harmonic transition-state theory on optB88-vdW//rev-vdW-DF2 run on the reaction O3* → O2* + O* on Ir(111) precovered with 7.8 CO per nm², 1.03 nm² cell (remark: the same calculation in rev-vdW-DF2 missed its lab check on clean surfaces' barriers; the layer rearranges into a higher form than its reference, and a lower one may exist; no saddle, as the path falls straight to the products) finished: log10 of the backward rate constant in s⁻¹ (300 °C, per site at unit coverages) = -4.3, log10 of the reaction probability per collision from the gas (300 °C, if the layer doesn't block it) = 0.0
r2SCAN+rVV10 run on MFM capacitor at 0 V (ferroelectric: tetragonal P4mm PbZr0.5Ti0.5O3 (001), both electrodes: Rh (001)), 16 cation planes thick, ending in (Zr,Ti)O2 below and PbO above, ordered alloy, fcc Rh strained to fit the film, single domain, polarized away from the top interface, planes counted from the interface that the polarization points away from (remark: not checked against measurements; the electrode is strained by up to 6.0%; an interface reacted) finished: density of states at the Fermi level in cation plane 1 = 0.13 per eV per cation, density of states at the Fermi level in cation plane 2 = 0.028 per eV per cation, density of states at the Fermi level in cation plane 3 = 0.0037 per eV per cation, density of states at the Fermi level in cation plane 4 = 0.00072 per eV per cation, density of states at the Fermi level in cation plane 5 = 0.00012 per eV per cation, density of states at the Fermi level in cation plane 6 = 1.9e-05 per eV per cation
ωB97M-V/SMD//B3LYP-D4 run on the first transition state in the aqueous cleavage of the Si-O bond of Si(OH)F2-OSiH3 (a cluster model of SiO2) by water, 4 further explicit waters, in pure water, associative path; at this point: Si-O forms finished: Si-O Wiberg bond order (bond to the leaving group) = 0.72, intrinsic atomic orbital charge on the central Si = 2.00 e, intrinsic atomic orbital charge on the leaving O = -1.02 e, Si-O Wiberg bond order (forming bond) = 0.25
r2SCAN+rVV10//rev-vdW-DF2 run on reaction HCOOH* → HCO* + OH* on Rh(111) precovered with 1.9 (EtCp) per nm², periodic surface cell of 1.57 square nanometres (remark: not checked against measurements; the slab's lower magnetic state isn't used) finished: reaction energy (each species adsorbed separately) = -0.37 eV
rev-vdW-DF2//r2SCAN+rVV10 run on amorphous SiO2 with 4.1 F/nm², ligand transfer F* + Si(CH3)3(NMe2) → NMe2* + SiF(CH3)3, which hands NMe2 to a top Si atom (originally bonded to 3 O and 1 F), in-plane supercell area: 1.45 nm2 (remark: not checked against measurements; one patch of a glass that a learned potential made; the surface is metastable, as it has a lower form) finished: adsorption energy before reaction (negative if bound) = -0.45 eV, reaction energy (from the separated reactants to the separated products) = -0.36 eV, reaction energy (from the separated reactants to the adsorbed products, before desorption) = -0.43 eV, desorption energy of the gaseous product = 0.07 eV
r2SCAN+rVV10 run on SiMe3(NMe2) adsorbed on hydroxylated monoclinic ZrO2(001), with 7.5 bridging OH per nm², coverage 0.93 per nm², intact finished: shortest bond from adsorbate H to surface Zr = 2.73 Å, shortest hydrogen bond (O-H···N, from the surface's H to the acceptor) = 1.69 Å, largest change in Si-N bond length on adsorption = 0.029 Å, largest change in C-N bond length on adsorption = 0.014 Å
r2SCAN run on amorphous InZnO_x (In/Zn = 2/1), In atom (with a share of the trapped electrons; neighbours O at 2.08, 2.22, 2.36 and 2.56 Å; nearest metal Zn at 3.11 Å; 2.16 Å from the defect) at interstitial H (charge -1; as a hydroxyl; nearest metals In at 2.2 Å, In at 2.5 Å, Zn at 2.5 Å, In at 2.9 Å and Zn at 3.2 Å) (remark: not checked against measurements; a learned potential made the glass; it may ionize in a larger cell; metals trap two of the electrons, and in HSE06 such forms are almost never as stable as charge +1; without the cell's charged background, about 0.2 eV higher per unit of positive charge; with the core hole its sign may differ) finished: initial-state In 1s binding-energy shift (relative to its element's mean in the defect-free film) = 0.51 eV, initial-state In 1s binding-energy shift (relative to the same atom without the defect) = 0.36 eV
r2SCAN run on amorphous GaZnO_x (Ga/Zn = 1/1), Ga atom (bonded to 4 O; 2.90 Å from the defect) at an O vacancy holding one H (charge +1; as H on metal; the missing O was bonded to 1 Ga and 2 Zn; nearest metals Zn at 1.7 Å, Zn at 2.0 Å, Ga at 2.9 Å, Ga at 3.0 Å and Ga at 3.4 Å) (remark: such values missed their lab check; a learned potential made the glass) finished: quadrupole coupling C_Q of ⁷¹Ga = 33.6 MHz, field-gradient asymmetry η = 0.17
PBEsol run on yttrium-doped tetragonal HfO2 (space group P42/nmc) with Y on 6.25% of its cation sites and compensating vacancies on 1.56% of its O sites, lattice-matched to the polar phase's (001) plane under 0% biaxial strain, own minimum-energy orientation, cation disorder from a single Hf30Y2O63 SQS (remark: not checked against measurements; the tetragonal cell is distorted, and is tetragonal only on average) finished: middle edge of the pseudocubic cell = 5.086 Å
r2SCAN run on amorphous InGaO_x (In/Ga = 1/2), 12 O atoms (those within 4 Å of the defect) at an O vacancy (charge 0; the missing O was bonded to 2 In and 1 Ga; nearest metals Ga at 1.5 Å, In at 1.8 Å, In at 2.3 Å, Ga at 3.4 Å and Ga at 3.4 Å) (remark: not checked against measurements; a learned potential made the glass) finished: mean initial-state O 1s binding-energy shift (relative to the same atoms without the defect) = 0.05 eV
PBEsol on HSE06 geometries run on ordered Hf0.5Zr0.5O2 (space group Pc, #7), aluminum substitutional on hafnium paired with hydrogen at an interstitial site, polar orthorhombic phase, Hf and Zr in alternate (001) planes, charge -1, spin 1/2, about C1 symmetry, nucleus: Zr with 7 O at 2.07 to 2.25 Å, 3.54 Å from the atom with the most spin (remark: this charge is never the stable one) finished: net spin on the atom (in its Voronoi cell) = 0.042 electrons
LAK on r2SCAN geometries run on amorphous In-Zn oxide (In:Zn = 1:2), Zn atom (bonded to 4 O; 2.97 Å from the defect) at interstitial H (charge +1; as a hydroxyl; nearest metals Zn at 2.5 Å, Zn at 2.6 Å, Zn at 2.6 Å, Zn at 2.7 Å and Zn at 2.9 Å) (remark: such values missed their lab check; a learned potential made the glass) finished: quadrupole coupling C_Q of ⁶⁷Zn = 17.1 MHz